According to DFT-r2SCAN, K2Ba2ZrTiTa2O12 (R-3m) has a formation energy per atom of -3.21 eV atom⁻¹.

At the DFT-r2SCAN level, Zr2Pd2CuAu3 (P21/m) shows a formation energy per atom of -0.60 eV atom⁻¹.